{"compound": "PbSe₃", "space_group": "P-42₁m", "system": "(101) surface", "method": "r2SCAN+rVV10", "surface energy γ [J/m²]": 0.4}